hexagonal tungsten disilicide (P6222), point defect Cu_Si, on 1 of 18 sublattice sites; r2SCAN+rVV10 (remark: doubtful: it includes the strain energy of another functional's geometry); substitution energy 0.10 eV